Calculated properties

With r²SCAN+rVV10, we obtain for the SnO₂ (110) (P4₂/mnm)/LuVO₄ (100) (I4₁/amd) interface a work of separation of 1.34 J/m2, a shortest nearest-neighbor distance across the interface of 1.80 Å and a dipole-induced potential shift at the interface of 0.783 eV.
With r²SCAN+rVV10, we obtain for the NiTe₂ (0001) (P3̄m1)/SnO₂ (110) (P4₂/mnm) interface, fit 3 (remark: this method failed a lab check: work of separation) a work of separation of 0.699 J/m2.
With r²SCAN+rVV10, we obtain for Fm-3m Ar(110) on P42/mnm MgF2(110) a work of separation of 0.0809 J/m2, a shortest nearest-neighbor distance across the interface of 3.22 Å and a dipole-induced potential shift at the interface of -0.0863 eV.
Calculations on the ZrMo₂O₈ (201̄) (C2/c)/BaS₃ (101) (P4̄2₁m) interface with r²SCAN+rVV10 yield a work of separation of 0.701 J/m2, a shortest nearest-neighbor distance across the interface of 2.40 Å and a dipole-induced potential shift at the interface of 0.579 eV.
With r²SCAN+rVV10, we obtain for the NaInSe₂ (101̄4) (R3̄m)/KErS₂ (101̄4) (R3̄m) interface a work of separation of 0.880 J/m2, a shortest nearest-neighbor distance across the interface of 2.71 Å and a dipole-induced potential shift at the interface of 0.899 eV.
Calculations on the Cu (100) (Fm3̄m)/HfO₂ (001) (P4₂/nmc) interface with r²SCAN+rVV10 (remark: this method failed a lab check: work of separation) yield a work of separation of 1.08 J/m2.
Calculations on Pm-3m BaSnO3(100) on Pm-3m CsPbBr3(100) with r²SCAN+rVV10 yield a work of separation of 1.29 J/m2, a shortest nearest-neighbor distance across the interface of 2.66 Å and a dipole-induced potential shift at the interface of -1.01 eV.
With r²SCAN+rVV10, we obtain for the CoGa (110) (Pm3̄m)/CaO (100) (Fm3̄m) interface (remark: this method failed a lab check: work of separation) a work of separation of 0.714 J/m2.
Calculations on the Li₂Te (110) (Fm3̄m)/BaS (100) (Fm3̄m) interface, fit 2 with r²SCAN+rVV10 yield a work of separation of 0.421 J/m2, a shortest nearest-neighbor distance across the interface of 2.36 Å and a dipole-induced potential shift at the interface of 0.808 eV.
Calculations on the Au (100) (Fm3̄m)/CuScS₂ (112̄0) (P3m1) interface with r²SCAN+rVV10 (remark: this method failed a lab check: work of separation) yield a work of separation of 1.17 J/m2.
With r²SCAN+rVV10, we obtain for 2L-VF₄ a work of separation of 0.246 J/m2, a shear stiffness Ks of 38.2 GPa/nm and a vdW gap between facing atomic planes of 1.41 Å.
With r²SCAN+rVV10, we obtain for the CdF₂ (110) (Fm3̄m)/LaTaO₄ (001) (P2₁/c) interface, fit 2 a work of separation of 1.67 J/m2, a shortest nearest-neighbor distance across the interface of 2.07 Å and a dipole-induced potential shift at the interface of 0.210 eV.
Calculations on the TiO₂ (100) (P4₂/mnm)/Al₂O₃ (100) (C2/m) interface with r²SCAN+rVV10 yield a work of separation of 0.695 J/m2, a shortest nearest-neighbor distance across the interface of 1.88 Å and a dipole-induced potential shift at the interface of 0.478 eV.
Calculations on the MgF₂ (101) (P4₂/mnm)/ZrO₂ (110) (P2₁/c) interface with r²SCAN+rVV10 yield a work of separation of 1.23 J/m2, a shortest nearest-neighbor distance across the interface of 1.95 Å and a dipole-induced potential shift at the interface of 0.732 eV.
Calculations on the Cr (110)/orthorhombic perovskite-type CaZrO₃ (001) interface with r²SCAN+rVV10 (remark: this method failed a lab check: a work of adhesion's change between two substrates) yield a work of separation of 2.00 J/m2, a work of adhesion (capped at twice the metal surface energy) of 2.00 J/m2 and a Young contact angle θY of 111 degrees.
Calculations on the CdS (110) (F4̄3m)/As₂Se₃ (010) (P2₁/c) interface with r²SCAN+rVV10 yield a work of separation of 0.370 J/m2, a shortest nearest-neighbor distance across the interface of 3.26 Å and a dipole-induced potential shift at the interface of 0.455 eV.